Computed values

rev-vdW-DF2 gives ZrSnTe10 [Amm2, No. 38] a near-Fermi-level density of states (DOS, window half-width ≈ 0.4 eV) of 0.433 states/eV per atom.
HSE06 predicts that Ti2NbZn [P4/mmm, No. 123] has a near-Fermi-level density of states (DOS, window half-width ≈ 0.4 eV) of 0.707 states/eV per atom.
HISS predicts that vanadium replacing Nb in HfNb2C2 [C2/m, No. 12] (site fraction 1/14) has a near-Fermi-level density of states (DOS, window half-width ≈ 0.4 eV) of 0.233 states/eV per atom.
r²SCAN+D3(BJ)-ATM+SOC predicts that YZnSn [P6_3/mmc, No. 194] has a near-Fermi-level density of states (DOS, window half-width ≈ 0.4 eV) of 0.174 states/eV per atom.
r²SCAN+rVV10 predicts that güggenite (MgCu2O3) has a near-Fermi-level density of states (DOS, window half-width ≈ 0.4 eV) of 0.339 states/eV per atom.
PBEsol gives Sn replacing Mg (Sn_Mg) in MgRhSb [F-43m, No. 216] (site fraction 1/8) a near-Fermi-level density of states (DOS, window half-width ≈ 0.4 eV) of 0.561 states/eV per atom.
r2SCAN predicts that a neutral missing Bi atom (v_Bi) (9-fold site) in Ba7Bi3O2 [I4/mmm, No. 139] (periodic cell with 24 atoms) has a near-Fermi-level density of states (DOS, window half-width ≈ 0.4 eV) of 0.586 states/eV per atom.
PBEsol predicts that Zr replacing Sc (Zr_Sc) (10-fold site) in Sc2RuZn4 [P4/nmm, No. 129] (site fraction 1/8) has a near-Fermi-level density of states (DOS, window half-width ≈ 0.4 eV) of 0.320 states/eV per atom.
PBEsol predicts that LaCoBN [P4/nmm, No. 129] has a near-Fermi-level density of states (DOS, window half-width ≈ 0.4 eV) of 0.360 states/eV per atom.
r2SCAN gives Ca5Ge3O [Fmmm, No. 69] a near-Fermi-level density of states (DOS, window half-width ≈ 0.4 eV) of 0.521 states/eV per atom.
HISS gives vanadium replacing Ti in Ti2In3 [P4/m, No. 83] (site fraction 1/12) a near-Fermi-level density of states (DOS, window half-width ≈ 0.4 eV) of 0.299 states/eV per atom, a spin polarization near the Fermi level of -0.56 %, a total spin moment ms of the cell of 1.903 μB and a maximum local spin moment of 2.732 μB.
r2SCAN gives In replacing Sn (In_Sn) (site 2 of 3) in ZrMn6Sn6 [P6/mmm, No. 191] (site fraction 1/18) a near-Fermi-level density of states (DOS, window half-width ≈ 0.4 eV) of 0.649 states/eV per atom, a spin polarization near the Fermi level of -39.69 %, a total spin moment ms of the cell of 62.79 μB and a maximum local spin moment of 3.770 μB.
PBEsol gives Ba2Fe3CuGa10 [Cm, No. 8] a near-Fermi-level density of states (DOS, window half-width ≈ 0.4 eV) of 0.674 states/eV per atom, a spin polarization near the Fermi level of -31.05 %, a maximum local spin moment of 1.161 μB and an E_mix (ref. BaFe2Ga5 and BaCu2Ga5, both Immm) of -6.299 meV/atom.
PBEsol predicts that Re replacing Hf (Re_Hf) (12-fold site) in Hf5Te4 [I4/m, No. 87] (site fraction 1/15) has a near-Fermi-level density of states (DOS, window half-width ≈ 0.4 eV) of 0.555 states/eV per atom.
SOGGA predicts that Nb replacing vanadium (Nb_V) (8-fold site) in V3Mn4Si [R-3m, No. 166] (site fraction 1/12) has a near-Fermi-level density of states (DOS, window half-width ≈ 0.4 eV) of 0.661 states/eV per atom, a spin polarization near the Fermi level of -25.83 %, a total spin moment ms of the cell of 3.813 μB and a maximum local spin moment of 0.567 μB.
r²SCAN+SOC predicts that Ca5In2 [C2/c, No. 15] has a near-Fermi-level density of states (DOS, window half-width ≈ 0.4 eV) of 0.566 states/eV per atom.
AM05 gives In replacing Ca (In_Ca) in calcium ruthenium trioxide [P6_322, No. 182] (site fraction 1/6) a near-Fermi-level density of states (DOS, window half-width ≈ 0.4 eV) of 0.553 states/eV per atom.
PBEsol predicts that Fe replacing Ti (Fe_Ti) (6-fold site) in eta-carbide-type Ti4Cu2O (site fraction 1/16) has a near-Fermi-level density of states (DOS, window half-width ≈ 0.4 eV) of 0.928 states/eV per atom, a spin polarization near the Fermi level of -4.79 %, a total spin moment ms of the cell of 0.101 μB and a maximum local spin moment of 2.148 μB.
r2SCAN predicts that Sr3Ru4Sn4 [I-43m, No. 217] has a near-Fermi-level density of states (DOS, window half-width ≈ 0.4 eV) of 0.655 states/eV per atom.
WC gives the neutral B interstitial (B_i) in Ni2AlO4 [I4_1/amd, No. 141] (periodic cell with 28 atoms) a near-Fermi-level density of states (DOS, window half-width ≈ 0.4 eV) of 0.440 states/eV per atom, a spin polarization near the Fermi level of -9.09 %, a total spin moment ms of the cell of 15.61 μB and a maximum local spin moment of 1.548 μB.
PBEsol predicts that In3As2Sb [P-3m1] has a near-Fermi-level density of states (DOS, window half-width ≈ 0.4 eV) of 0.490 states/eV per atom.
r²SCAN+D3(BJ)-ATM gives Au2Sn3 [R-3c, No. 167] a near-Fermi-level density of states (DOS, window half-width ≈ 0.4 eV) of 0.407 states/eV per atom.
HSE06 gives Sc6RuIr4 [Immm, No. 71] a near-Fermi-level density of states (DOS, window half-width ≈ 0.4 eV) of 0.361 states/eV per atom and an E_mix (ref. Sc6Ir5 and Sc6Ru5, both Immm) of -12.38 meV/atom.
GAM predicts that Be3CuS4 [P-43m] has a near-Fermi-level density of states (DOS, window half-width ≈ 0.4 eV) of 0.569 states/eV per atom, a Voigt–Reuss–Hill shear modulus of 27.51 GPa, a VRH-averaged elastic modulus E of 74.15 GPa, a highest zone-center phonon frequency of the computed cell of 532.3 cm⁻¹, an E_mix (ref. BeS and CuS, both F-43m) of 75.02 meV/atom and a ν_VRH of 0.348.